Computed values

optB86b-vdW predicts that orthorhombic PtPdCdIn intermetallic (space group Pmmm) (remark: doubtful: it includes the strain energy of another functional's geometry) has a formation energy of -0.42 eV/atom.